Relaxed structures from a DFT study of the reaction O-Zr(C5H5)(NMe2)2* → O-ZrH(C5H5)(NMe2)* + MeN=CH2 (β-hydride elimination; following O-H* + ZrCp(NMe2)3 → O-Zr(C5H5)(NMe2)2* + HNMe2; the grafted Zr is bonded to two O of the surface) on hydroxylated monoclinic ZrO2(-111), with 4.5 bridging OH per nm²

They can include metastable forms and reference structures, such as a clean host or a free molecule. Learned potentials proposed many of the starting structures, and made any amorphous part.

A slab (C7H23NO78Zr37), relaxed in r2SCAN+rVV10 with the first 45 atoms held:
146
Lattice="11.9703 0 0 -4.9808 11.1149 0 0 0 27.5" pbc="T T F"
H 0.136 2.003 6.001
H 6.455 5.707 6.001
H 0.808 9.414 6
H 7.439 2.71 6.131
H 1.79 6.416 6.131
H -3.862 10.115 6.135
O -0.314 2.757 6.399
O 6.005 6.461 6.4
O 0.357 10.167 6.4
O 7.946 3.331 6.665
O 2.297 7.037 6.664
O -3.355 10.739 6.665
O 10.665 0.424 7.316
O 5.014 4.129 7.315
O -0.636 7.834 7.316
O 4.15 0.677 7.63
O 8.146 0.699 7.563
Zr 9.684 2.355 7.648
O -1.501 4.382 7.631
O 2.496 4.404 7.561
Zr 4.033 6.059 7.648
O -3.154 8.109 7.562
O 4.819 8.087 7.63
Zr -1.617 9.764 7.648
Zr 3.741 2.632 8.046
Zr -1.91 6.337 8.046
Zr 4.411 10.042 8.046
Zr 6.226 0.108 8.101
Zr 0.575 3.813 8.1
Zr 6.894 7.518 8.101
O 1.75 2.014 8.175
O 8.07 5.719 8.178
O 2.42 9.424 8.178
Zr 0.501 0.4 8.405
Zr 6.821 4.106 8.405
Zr 1.17 7.811 8.405
O 5.89 2.14 8.743
O 0.24 5.845 8.743
O 6.559 9.55 8.743
O -0.659 2.231 9.026
O 5.661 5.936 9.027
O 0.01 9.641 9.027
O 8.57 3.07 9.241
O 2.919 6.775 9.241
O -2.731 10.48 9.24
O 3.792 3.011 9.976
O -1.864 6.695 9.995
O 4.472 10.427 9.998
O 6.689 0.182 10.315
O 1.021 3.902 10.304
O 7.356 7.597 10.34
O 0.244 0.313 10.544
O 6.569 4.022 10.542
O 0.914 7.728 10.545
Zr 5.567 2.024 10.838
Zr -0.096 5.734 10.841
Zr 6.212 9.455 10.887
O 4.252 0.466 11.035
O 4.918 7.875 11.026
O -1.404 4.165 11.075
Zr -0.268 2.33 11.155
Zr 6.041 6.037 11.168
Zr 0.396 9.748 11.162
Zr -2.677 10.96 11.248
Zr 8.615 3.532 11.284
Zr 2.97 7.266 11.253
O 9.754 1.73 11.436
O 4.083 5.445 11.392
O -1.572 9.128 11.393
Zr 8.458 0.15 11.612
Zr 2.775 3.876 11.561
Zr -2.88 7.564 11.596
O 1.795 1.875 11.857
O 8.101 5.541 11.927
O 2.465 9.293 11.893
O 7.3 1.981 12.076
O 1.64 5.7 12.101
O -3.995 9.411 12.131
O 4.549 2.964 12.396
O -1.1 6.606 12.447
O 5.237 10.31 12.495
O -0.204 2.775 13.186
O 6.081 6.494 13.201
O 0.42 10.141 13.178
O 3.311 7.337 13.378
O -2.321 11.077 13.387
O 8.931 3.598 13.531
O 8.154 0.075 13.731
O 2.437 3.752 13.666
O -3.231 7.448 13.694
Zr 1.538 1.765 14.006
Zr 2.168 9.186 14.014
Zr 7.815 5.461 14.064
O 0.262 0.182 14.332
Zr 4.547 3.251 14.348
Zr 2.147 5.801 14.31
Zr -3.545 9.492 14.315
Zr 7.631 2.016 14.372
Zr -1.065 6.983 14.38
O 0.942 7.592 14.356
O 5.662 1.423 14.467
O 6.568 3.856 14.461
Zr 5.271 10.674 14.55
Zr -1.224 3.657 14.732
O 0.196 5.206 14.817
O 4.171 5.229 14.769
Zr 4.963 7.239 14.779
O -1.48 8.915 14.769
Zr -0.697 10.957 14.764
O 6.509 8.897 14.868
O 3.982 9.119 15.031
O 9.85 1.651 15.07
O -2.339 5.474 15.112
O 3.286 1.791 15.158
O 0.488 2.598 15.734
O 1.104 10.113 15.743
O 6.691 6.308 15.778
O 3.025 6.829 16.042
O -2.57 10.55 16.019
H 1.605 10.846 16.14
H 1.004 3.184 16.296
H 7.198 6.953 16.281
H 2.006 0.217 16.407
O 7.6 1.662 16.385
H 2.561 7.582 16.425
H 10.143 3.47 16.662
N 5.255 10.833 17.024
H 0.123 0.715 17.099
Zr 9.366 1.747 17.155
H 7.229 10.065 17.162
H 5.055 8.763 17.432
H 3.542 9.675 17.449
C 6.639 10.925 17.497
C 4.599 9.726 17.711
H 6.698 10.955 18.593
H 7.032 3.155 18.782
H 9.355 4.486 18.78
H 4.689 9.816 18.801
C 9.218 3.449 19.047
C 7.992 2.754 19.071
C 10.243 2.544 19.427
H 7.517 0.632 19.545
C 8.251 1.42 19.453
H -0.674 2.773 19.505
C 9.639 1.297 19.689
H 10.148 0.408 20.026

A slab (C7H23NO78Zr37), relaxed in r2SCAN+rVV10 with the first 45 atoms held:
146
Lattice="11.9703 0 0 -4.9808 11.1149 0 0 0 27.5" pbc="T T F"
H 0.136 2.003 6.001
H 6.455 5.707 6.001
H 0.808 9.414 6
H 7.439 2.71 6.131
H 1.79 6.416 6.131
H -3.862 10.115 6.135
O -0.314 2.757 6.399
O 6.005 6.461 6.4
O 0.357 10.167 6.4
O 7.946 3.331 6.665
O 2.297 7.037 6.664
O -3.355 10.739 6.665
O 10.665 0.424 7.316
O 5.014 4.129 7.315
O -0.636 7.834 7.316
O 4.15 0.677 7.63
O 8.146 0.699 7.563
Zr 9.684 2.355 7.648
O -1.501 4.382 7.631
O 2.496 4.404 7.561
Zr 4.033 6.059 7.648
O -3.154 8.109 7.562
O 4.819 8.087 7.63
Zr -1.617 9.764 7.648
Zr 3.741 2.632 8.046
Zr -1.91 6.337 8.046
Zr 4.411 10.042 8.046
Zr 6.226 0.108 8.101
Zr 0.575 3.813 8.1
Zr 6.894 7.518 8.101
O 1.75 2.014 8.175
O 8.07 5.719 8.178
O 2.42 9.424 8.178
Zr 0.501 0.4 8.405
Zr 6.821 4.106 8.405
Zr 1.17 7.811 8.405
O 5.89 2.14 8.743
O 0.24 5.845 8.743
O 6.559 9.55 8.743
O -0.659 2.231 9.026
O 5.661 5.936 9.027
O 0.01 9.641 9.027
O 8.57 3.07 9.241
O 2.919 6.775 9.241
O -2.731 10.48 9.24
O 3.791 3.012 9.979
O -1.862 6.694 9.995
O 4.469 10.43 9.986
O 6.684 0.182 10.311
O 1.022 3.906 10.311
O 7.357 7.588 10.333
O 0.243 0.316 10.545
O 6.57 4.023 10.543
O 0.914 7.727 10.544
Zr 5.563 2.027 10.84
Zr -0.093 5.735 10.842
Zr 6.223 9.447 10.863
O 4.252 0.468 11.038
O 4.921 7.872 11.022
O -1.407 4.166 11.073
Zr -0.272 2.337 11.171
Zr 6.039 6.035 11.169
Zr 0.392 9.746 11.167
Zr -2.68 10.961 11.248
Zr 8.616 3.529 11.289
Zr 2.97 7.269 11.256
O 9.754 1.728 11.446
O 4.081 5.448 11.392
O -1.57 9.129 11.394
Zr 8.443 0.151 11.59
Zr 2.776 3.879 11.568
Zr -2.878 7.563 11.593
O 1.793 1.878 11.858
O 8.104 5.538 11.931
O 2.457 9.294 11.894
O 7.296 1.982 12.08
O 1.644 5.705 12.112
O -3.994 9.405 12.11
O 4.559 2.975 12.404
O -1.09 6.617 12.443
O 5.217 10.29 12.446
O -0.205 2.811 13.204
O 6.077 6.47 13.205
O 0.417 10.143 13.188
O 3.323 7.355 13.389
O -2.309 11.07 13.385
O 8.924 3.594 13.551
O 8.16 0.066 13.705
O 2.441 3.75 13.672
O -3.225 7.454 13.689
Zr 1.538 1.763 14
Zr 2.174 9.196 14.03
Zr 7.811 5.457 14.057
O 0.249 0.178 14.227
Zr 2.147 5.799 14.317
Zr -3.554 9.492 14.309
Zr 7.639 1.996 14.393
Zr 4.554 3.247 14.358
Zr -1.053 6.994 14.375
O 0.949 7.593 14.352
O 5.664 1.417 14.471
O 6.583 3.842 14.533
Zr 5.282 10.665 14.455
Zr -1.235 3.648 14.797
O 4.172 5.228 14.774
Zr 4.955 7.247 14.789
O -1.483 8.92 14.808
O 6.493 8.898 14.814
Zr -0.703 10.954 14.771
O 0.208 5.205 14.858
O 9.838 1.644 15.047
O -2.322 5.482 15.075
O 3.984 9.143 15.084
O 3.289 1.786 15.158
O 0.485 2.536 15.735
O 1.098 10.118 15.745
O 6.702 6.333 15.778
O 3.036 6.837 16.047
O -2.696 10.551 16.014
H 1.615 10.849 16.135
H 1.045 3.102 16.274
H 7.204 7 16.258
H 1.819 0.188 16.396
O 7.639 1.472 16.381
H 2.588 7.601 16.429
H 5.413 10.922 16.537
H 8.069 4.118 16.885
Zr 9.429 1.379 17.129
N 10.101 3.509 17.142
H 9.16 5.397 17.412
C 8.934 4.332 17.515
H -0.284 4.852 17.623
H 0.02 3.154 18.049
C -0.748 3.926 17.994
H 2.631 10.32 18.536
H 8.638 4.146 18.555
H 5.263 9.819 18.679
C 3.389 11.001 18.894
H -1.086 4.122 19.018
C 4.779 10.741 18.955
C 10.401 0.791 19.433
C 8.151 1.204 19.353
H 7.197 1.707 19.396
H 11.464 0.913 19.586
C 9.402 1.762 19.684
H 9.568 2.751 20.081

A slab (C7H23NO78Zr37), relaxed in r2SCAN+rVV10 with the first 45 atoms held:
146
Lattice="11.9703 0 0 -4.9808 11.1149 0 0 0 27.5" pbc="T T F"
H 0.136 2.003 6.001
H 6.455 5.707 6.001
H 0.808 9.414 6
H 7.439 2.71 6.131
H 1.79 6.416 6.131
H -3.862 10.115 6.135
O -0.314 2.757 6.399
O 6.005 6.461 6.4
O 0.357 10.167 6.4
O 7.946 3.331 6.665
O 2.297 7.037 6.664
O -3.355 10.739 6.665
O 10.665 0.424 7.316
O 5.014 4.129 7.315
O -0.636 7.834 7.316
O 4.15 0.677 7.63
O 8.146 0.699 7.563
Zr 9.684 2.355 7.648
O -1.501 4.382 7.631
O 2.496 4.404 7.561
Zr 4.033 6.059 7.648
O -3.154 8.109 7.562
O 4.819 8.087 7.63
Zr -1.617 9.764 7.648
Zr 3.741 2.632 8.046
Zr -1.91 6.337 8.046
Zr 4.411 10.042 8.046
Zr 6.226 0.108 8.101
Zr 0.575 3.813 8.1
Zr 6.894 7.518 8.101
O 1.75 2.014 8.175
O 8.07 5.719 8.178
O 2.42 9.424 8.178
Zr 0.501 0.4 8.405
Zr 6.821 4.106 8.405
Zr 1.17 7.811 8.405
O 5.89 2.14 8.743
O 0.24 5.845 8.743
O 6.559 9.55 8.743
O -0.659 2.231 9.026
O 5.661 5.936 9.027
O 0.01 9.641 9.027
O 8.57 3.07 9.241
O 2.919 6.775 9.241
O -2.731 10.48 9.24
O 3.792 3.011 9.976
O -1.864 6.695 9.995
O 4.471 10.427 9.998
O 6.689 0.182 10.315
O 1.021 3.902 10.305
O 7.356 7.597 10.341
O 0.244 0.313 10.544
O 6.569 4.022 10.542
O 0.914 7.728 10.545
Zr 5.567 2.024 10.838
Zr -0.096 5.734 10.841
Zr 6.212 9.456 10.887
O 4.252 0.466 11.035
O 4.918 7.875 11.027
O -1.404 4.165 11.076
Zr -0.268 2.33 11.155
Zr 6.041 6.037 11.168
Zr 0.396 9.748 11.162
Zr -2.677 10.959 11.248
Zr 8.615 3.532 11.283
Zr 2.97 7.266 11.253
O 9.754 1.73 11.436
O 4.083 5.445 11.392
O -1.572 9.128 11.393
Zr 8.458 0.15 11.612
Zr 2.775 3.876 11.561
Zr -2.88 7.564 11.596
O 1.795 1.875 11.857
O 8.101 5.541 11.928
O 2.465 9.294 11.893
O 7.3 1.981 12.076
O 1.64 5.7 12.102
O -3.995 9.411 12.131
O 4.55 2.964 12.396
O -1.099 6.606 12.447
O 5.237 10.31 12.495
O -0.204 2.775 13.186
O 6.081 6.494 13.201
O 0.42 10.141 13.179
O 3.311 7.337 13.379
O -2.321 11.077 13.388
O 8.931 3.598 13.532
O 8.155 0.075 13.732
O 2.437 3.751 13.666
O -3.231 7.448 13.694
Zr 1.538 1.765 14.006
Zr 2.168 9.186 14.014
Zr 7.815 5.46 14.064
O 0.262 0.182 14.333
Zr 4.547 3.251 14.347
Zr 2.146 5.801 14.309
Zr -3.545 9.492 14.315
Zr 7.631 2.016 14.372
Zr -1.066 6.984 14.38
O 0.942 7.592 14.356
O 5.662 1.422 14.467
O 6.568 3.856 14.461
Zr 5.271 10.674 14.551
Zr -1.225 3.657 14.732
O 0.196 5.206 14.817
O 4.171 5.229 14.769
Zr 4.962 7.238 14.779
O -1.48 8.915 14.769
Zr -0.697 10.957 14.764
O 6.509 8.897 14.869
O 3.983 9.119 15.031
O 9.85 1.651 15.07
O -2.339 5.474 15.113
O 3.286 1.791 15.158
O 0.488 2.598 15.735
O 1.104 10.113 15.743
O 6.69 6.307 15.779
O 3.025 6.829 16.043
O -2.569 10.55 16.02
H 1.605 10.846 16.14
H 1.004 3.184 16.295
H 7.198 6.951 16.283
H 2.007 0.219 16.406
O 7.6 1.663 16.385
H 2.561 7.583 16.425
H 10.142 3.47 16.663
N 5.256 10.831 17.024
H 0.122 0.718 17.097
Zr 9.366 1.746 17.154
H 7.231 10.068 17.162
H 5.061 8.761 17.43
H 3.546 9.668 17.449
C 6.639 10.928 17.496
C 4.603 9.722 17.71
H 6.698 10.959 18.592
H 7.035 3.159 18.778
H 9.363 4.482 18.782
H 4.694 9.811 18.799
C 9.221 3.446 19.047
C 7.992 2.755 19.069
C 8.246 1.42 19.45
C 10.242 2.537 19.428
H 7.51 0.634 19.539
H -0.674 2.762 19.507
C 9.634 1.292 19.687
H 10.139 0.401 20.023

A slab (C7H23NO78Zr37), relaxed in r2SCAN+rVV10 with the first 45 atoms held:
146
Lattice="11.9703 0 0 -4.9808 11.1149 0 0 0 27.5" pbc="T T F"
H 0.136 2.003 6.001
H 6.455 5.707 6.001
H 0.808 9.414 6
H 7.439 2.71 6.131
H 1.79 6.416 6.131
H -3.862 10.115 6.135
O -0.314 2.757 6.399
O 6.005 6.461 6.4
O 0.357 10.167 6.4
O 7.946 3.331 6.665
O 2.297 7.037 6.664
O -3.355 10.739 6.665
O 10.665 0.424 7.316
O 5.014 4.129 7.315
O -0.636 7.834 7.316
O 4.15 0.677 7.63
O 8.146 0.699 7.563
Zr 9.684 2.355 7.648
O -1.501 4.382 7.631
O 2.496 4.404 7.561
Zr 4.033 6.059 7.648
O -3.154 8.109 7.562
O 4.819 8.087 7.63
Zr -1.617 9.764 7.648
Zr 3.741 2.632 8.046
Zr -1.91 6.337 8.046
Zr 4.411 10.042 8.046
Zr 6.226 0.108 8.101
Zr 0.575 3.813 8.1
Zr 6.894 7.518 8.101
O 1.75 2.014 8.175
O 8.07 5.719 8.178
O 2.42 9.424 8.178
Zr 0.501 0.4 8.405
Zr 6.821 4.106 8.405
Zr 1.17 7.811 8.405
O 5.89 2.14 8.743
O 0.24 5.845 8.743
O 6.559 9.55 8.743
O -0.659 2.231 9.026
O 5.661 5.936 9.027
O 0.01 9.641 9.027
O 8.57 3.07 9.241
O 2.919 6.775 9.241
O -2.731 10.48 9.24
O 3.792 3.011 9.976
O -1.864 6.695 9.995
O 4.472 10.428 9.998
O 6.689 0.182 10.315
O 1.021 3.901 10.305
O 7.356 7.597 10.341
O 0.244 0.313 10.544
O 6.569 4.022 10.542
O 0.914 7.728 10.545
Zr 5.567 2.024 10.839
Zr -0.096 5.734 10.841
Zr 6.213 9.456 10.886
O 4.252 0.467 11.035
O 4.918 7.875 11.026
O -1.404 4.165 11.076
Zr -0.269 2.329 11.155
Zr 6.041 6.038 11.168
Zr 0.396 9.748 11.161
Zr -2.677 10.96 11.248
Zr 8.615 3.533 11.284
Zr 2.97 7.266 11.253
O 9.754 1.73 11.436
O 4.084 5.445 11.393
O -1.572 9.128 11.393
Zr 8.459 0.15 11.612
Zr 2.775 3.875 11.561
Zr -2.881 7.564 11.596
O 1.795 1.875 11.857
O 8.101 5.541 11.927
O 2.465 9.294 11.893
O 7.3 1.981 12.077
O 1.64 5.7 12.102
O -3.995 9.411 12.13
O 4.549 2.962 12.397
O -1.1 6.606 12.447
O 5.235 10.308 12.495
O -0.203 2.776 13.186
O 6.081 6.495 13.201
O 0.42 10.144 13.178
O 3.312 7.337 13.378
O -2.321 11.077 13.388
O 8.931 3.598 13.532
O 8.154 0.076 13.733
O 2.437 3.751 13.666
O -3.231 7.449 13.693
Zr 1.538 1.765 14.006
Zr 2.167 9.187 14.014
Zr 7.815 5.461 14.064
O 0.261 0.182 14.332
Zr 4.547 3.25 14.348
Zr 2.148 5.8 14.308
Zr -3.545 9.492 14.315
Zr 7.631 2.017 14.373
Zr -1.064 6.984 14.379
O 0.942 7.593 14.356
O 5.663 1.422 14.468
O 6.568 3.856 14.458
Zr 5.271 10.675 14.55
Zr -1.224 3.658 14.73
O 0.196 5.206 14.817
O 4.172 5.228 14.768
Zr 4.963 7.239 14.778
O -1.479 8.915 14.768
Zr -0.698 10.957 14.764
O 6.508 8.898 14.869
O 3.982 9.119 15.031
O 9.85 1.65 15.069
O -2.338 5.475 15.112
O 3.286 1.79 15.158
O 0.488 2.597 15.735
O 1.103 10.113 15.744
O 6.691 6.307 15.778
O 3.022 6.826 16.042
O -2.573 10.551 16.019
H 1.605 10.845 16.141
H 1.005 3.182 16.297
H 7.2 6.949 16.284
H 2.002 0.219 16.405
O 7.602 1.67 16.388
H 2.557 7.58 16.423
H 10.145 3.471 16.659
N 5.252 10.832 17.025
H 0.118 0.718 17.106
Zr 9.369 1.75 17.154
H 7.227 10.068 17.177
H 5.056 8.759 17.418
H 3.541 9.668 17.445
C 6.633 10.929 17.505
C 4.599 9.719 17.705
H 6.684 10.964 18.601
H 7.113 3.295 18.757
H 9.515 4.48 18.798
H 4.691 9.8 18.794
C 8.042 2.834 19.055
C 9.31 3.452 19.053
C 8.211 1.485 19.438
C 10.27 2.483 19.44
H 7.429 0.745 19.513
H -0.635 2.645 19.532
C 9.587 1.275 19.689
H 10.035 0.354 20.029

A slab (C7H23NO78Zr37), relaxed in r2SCAN+rVV10 with the first 45 atoms held:
146
Lattice="11.9703 0 0 -4.9808 11.1149 0 0 0 27.5" pbc="T T F"
H 0.136 2.003 6.001
H 6.455 5.707 6.001
H 0.808 9.414 6
H 7.439 2.71 6.131
H 1.79 6.416 6.131
H -3.862 10.115 6.135
O -0.314 2.757 6.399
O 6.005 6.461 6.4
O 0.357 10.167 6.4
O 7.946 3.331 6.665
O 2.297 7.037 6.664
O -3.355 10.739 6.665
O 10.665 0.424 7.316
O 5.014 4.129 7.315
O -0.636 7.834 7.316
O 4.15 0.677 7.63
O 8.146 0.699 7.563
Zr 9.684 2.355 7.648
O -1.501 4.382 7.631
O 2.496 4.404 7.561
Zr 4.033 6.059 7.648
O -3.154 8.109 7.562
O 4.819 8.087 7.63
Zr -1.617 9.764 7.648
Zr 3.741 2.632 8.046
Zr -1.91 6.337 8.046
Zr 4.411 10.042 8.046
Zr 6.226 0.108 8.101
Zr 0.575 3.813 8.1
Zr 6.894 7.518 8.101
O 1.75 2.014 8.175
O 8.07 5.719 8.178
O 2.42 9.424 8.178
Zr 0.501 0.4 8.405
Zr 6.821 4.106 8.405
Zr 1.17 7.811 8.405
O 5.89 2.14 8.743
O 0.24 5.845 8.743
O 6.559 9.55 8.743
O -0.659 2.231 9.026
O 5.661 5.936 9.027
O 0.01 9.641 9.027
O 8.57 3.07 9.241
O 2.919 6.775 9.241
O -2.731 10.48 9.24
O 3.792 3.011 9.976
O -1.864 6.695 9.995
O 4.471 10.428 9.998
O 6.689 0.182 10.315
O 1.021 3.902 10.305
O 7.356 7.597 10.341
O 0.244 0.313 10.544
O 6.569 4.022 10.542
O 0.914 7.728 10.545
Zr 5.567 2.024 10.838
Zr -0.096 5.734 10.841
Zr 6.213 9.456 10.886
O 4.252 0.466 11.035
O 4.918 7.875 11.026
O -1.404 4.165 11.075
Zr -0.269 2.329 11.154
Zr 6.041 6.037 11.168
Zr 0.395 9.748 11.161
Zr -2.677 10.96 11.248
Zr 8.615 3.533 11.284
Zr 2.97 7.266 11.253
O 9.754 1.73 11.436
O 4.083 5.445 11.393
O -1.572 9.128 11.393
Zr 8.458 0.15 11.612
Zr 2.775 3.875 11.561
Zr -2.881 7.564 11.596
O 1.794 1.875 11.857
O 8.101 5.541 11.927
O 2.464 9.294 11.893
O 7.3 1.981 12.077
O 1.64 5.7 12.102
O -3.995 9.411 12.13
O 4.549 2.963 12.397
O -1.1 6.606 12.447
O 5.236 10.309 12.495
O -0.204 2.775 13.186
O 6.081 6.494 13.201
O 0.42 10.143 13.178
O 3.312 7.337 13.378
O -2.321 11.077 13.388
O 8.931 3.598 13.532
O 8.154 0.076 13.732
O 2.437 3.751 13.666
O -3.231 7.448 13.693
Zr 1.537 1.765 14.006
Zr 2.167 9.187 14.014
Zr 7.815 5.461 14.064
O 0.261 0.182 14.332
Zr 4.547 3.25 14.348
Zr 2.148 5.8 14.308
Zr -3.545 9.492 14.315
Zr 7.631 2.017 14.372
Zr -1.064 6.984 14.379
O 0.942 7.593 14.357
O 5.662 1.422 14.468
O 6.568 3.856 14.459
Zr 5.271 10.675 14.55
Zr -1.224 3.658 14.731
O 0.196 5.206 14.817
O 4.171 5.228 14.768
Zr 4.963 7.239 14.779
O -1.48 8.915 14.769
Zr -0.698 10.957 14.764
O 6.508 8.898 14.869
O 3.982 9.119 15.031
O 9.85 1.65 15.069
O -2.338 5.475 15.112
O 3.286 1.79 15.158
O 0.487 2.597 15.735
O 1.103 10.113 15.744
O 6.691 6.307 15.778
O 3.024 6.827 16.042
O -2.572 10.55 16.02
H 1.604 10.846 16.141
H 1.005 3.182 16.296
H 7.2 6.948 16.284
H 2.003 0.218 16.405
O 7.601 1.667 16.387
H 2.56 7.581 16.423
H 10.144 3.47 16.659
N 5.252 10.832 17.025
H 0.12 0.717 17.104
Zr 9.368 1.749 17.154
H 7.227 10.067 17.175
H 5.055 8.761 17.422
H 3.541 9.67 17.446
C 6.634 10.928 17.503
C 4.598 9.722 17.707
H 6.687 10.962 18.6
H 7.092 3.262 18.763
H 9.476 4.482 18.793
H 4.689 9.805 18.797
C 8.028 2.815 19.058
C 9.287 3.452 19.051
C 8.22 1.47 19.441
C 10.263 2.498 19.436
H 7.449 0.717 19.52
H -0.645 2.677 19.525
C 9.599 1.28 19.688
H 10.062 0.367 20.028
